DFT results

DFT (r2SCAN) gives Sc<sub>15</sub>RuW<sub>16</sub>N<sub>48</sub> in P1 (remark: the magnetic order is undecided) a magnetic moment of 0.0 μB/atom.
DFT (r2SCAN) gives MgGaAl in Pnma a magnetic moment of 0.0 μB/atom.
DFT (r2SCAN) gives LaHf<sub>4</sub>N<sub>6</sub> in C2/m a magnetic moment of 0.0 μB/atom.
r2SCAN+rVV10 gives Ta<sub>3</sub>Al<sub>2</sub>N in P4<sub>1</sub>32 a magnetic moment of 0.0 μB/atom.
DFT (r2SCAN) predicts that Pr<sub>2</sub>PtO<sub>4</sub> in I4/mmm (remark: 4f moments left out) has a magnetic moment of 0.0 μB/atom.
r2SCANh gives BaAgScTe<sub>3</sub> in Cmcm a magnetic moment of 0.0 μB/atom.
DFT (r2SCAN) predicts that Cs<sub>8</sub>Mg<sub>4</sub>(TeO<sub>4</sub>)(SeO<sub>4</sub>)<sub>7</sub>·24H<sub>2</sub>O in P1 has a magnetic moment of 0.0 μB/atom.
DFT (r2SCAN) predicts that Sc<sub>2</sub>Mn<sub>3</sub>Si in P6<sub>3</sub>/mmc has a magnetic moment of 0.5 μB/atom.
HSEsol predicts that GaAl31Ge16Te16 in P2 has a magnetic moment of 0.0 μB/atom.
DFT (r2SCAN) predicts that ThRh<sub>2</sub>In in P6<sub>3</sub>/mmc has a magnetic moment of 0.0 μB/atom.
DFT (r2SCAN) predicts that CeHf3O8 in P-1 has a magnetic moment of 0.0 μB/atom.
r2SCAN+rVV10 gives Ag<sub>8</sub>In<sub>7</sub>WTe<sub>8</sub>Se<sub>8</sub> in C2 a magnetic moment of 0.0 μB/atom.